First-principles data

Crystal, Case, Method, Remark, Result
unsupported (001) nanosheet comprising 4 cationic layers of orthorhombic Pca21-ZrO2, "P ∥ c, OH⁻(ads) on the P+ face and H⁺(ads) on the P− face, 1 of each per 27 Å² cell", r2SCAN+rVV10, not checked against measurements, "surface formation energy (mean of both faces, relative to the crystal and free H2O at 0 K) 1.40 J/m2; excess energy over the bulk monoclinic (P21/c) polymorph and free H2O molecules at 0 K 617.7 meV per cation; ΔE_bulk of the parent phase relative to the m-phase (P21/c) 34.8 meV per cation"
unsupported (111) nanosheet comprising 2 cationic layers of orthorhombic Pca21-HfO2, "P ∥ c, OH⁻(ads) on the P+ face and H⁺(ads) on the P− face, 1 of each per 45 Å² cell", r2SCAN on r2SCAN+rVV10 geometries, not checked against measurements, "surface formation energy (mean of both faces, relative to the crystal and free H2O at 0 K) 1.05 J/m2; excess energy over the bulk monoclinic (P21/c) polymorph and free H2O molecules at 0 K 798.6 meV per cation; ΔE_bulk of the parent phase relative to the m-phase (P21/c) 61.7 meV per cation; reaction energy relative to the bare film per pair of charges added to the surfaces, with uptake of H2O (negative if favorable) -1.745 eV"